Simulation summary

Formula	Case	Functional	Remark	Result
amorphous indium gallium zinc oxide with an atomic ratio of In:Ga:Zn = 2:1:1	Ga atom (with a share of the trapped electrons; neighbours O at 1.86, 1.88 and 2.03 Å; nearest metal Ga at 2.48 Å; 1.64 Å from the defect) at an O vacancy holding one H (charge -1; as H on metal; the missing O was bonded to 1 In, 2 Ga and 1 Zn; nearest metals Ga at 1.6 Å, Ga at 1.6 Å, Zn at 2.1 Å, In at 2.1 Å and In at 3.7 Å)	HSE06 on r²SCAN geometries	such values missed their lab check; a learned potential made the glass; it may ionize in a larger cell; metals trap two of the electrons, and in HSE06 such forms are almost never as stable as charge +1	⁷¹Ga C_Q -23.6 MHz; asymmetry parameter η of the electric field gradient tensor 0.74
Rh atom dissolved interstitially in amorphous SiBCN with 8% H content	charge state q = +1, electron chemical potential at midgap, average over the cells' most stable sites	DD-PBE0 on r²SCAN geometries	not checked against measurements; the glass is a bond-switching model; the guest binds to a flaw of the glass in some cells; charge or spin leaves the guest in some cells; the glass settled further in some cells	formation energy with μ_Rh set to the energy of an isolated Rh atom -4.79 eV